DFT results

B4P3Sb (P3m1) | PET-OMat-S (machine-learned potential) | average volume per atom 13.3 Å³ per atom
MoRu4Al3 (P4/mmm) | r²SCAN+rVV10 | average volume per atom 13.6 Å³ per atom
BaMgAg (P4/nmm) | r²SCAN+rVV10+SOC | average volume per atom 31.0 Å³ per atom
CaPtBi2 (P-6m2) | BEEF-vdW | average volume per atom 30.3 Å³ per atom
SrTiPt (P4/nmm) | GGA-PBEsol | average volume per atom 24.2 Å³ per atom
Zn5S3Te2 (C2) | MACE-MPA-0 (machine-learned potential) | average volume per atom 23.6 Å³ per atom
ZrGe (Fm-3m) | DFT-LDA | average volume per atom 19.4 Å³ per atom
Ti3In2 (R-3m) | GGA-PBEsol | average volume per atom 18.3 Å³ per atom
Al5P2As3 (I-4m2), at 3 GPa | GFN1-xTB (tight binding) | average volume per atom 20.7 Å³ per atom
SnGe4SSe4 (R3m) | SevenNet-l3i5 (machine-learned potential) | average volume per atom 24.5 Å³ per atom
Cu2InAlSe4 (I-4) | GGA-PBEsol | average volume per atom 22.7 Å³ per atom
NaRhBr6 (R-3) | HSE06 hybrid DFT | average volume per atom 27.9 Å³ per atom
HfSn2SiO8 (Cmm2) | GGA-PBEsol | average volume per atom 11.1 Å³ per atom
CoIr2 (P-3m1) | GGA-PBEsol | average volume per atom 13.0 Å³ per atom
NS2 (Im-3) | DFT-LDA | average volume per atom 17.9 Å³ per atom
Pd2AuIn (P4/mmm) | LAK | average volume per atom 18.0 Å³ per atom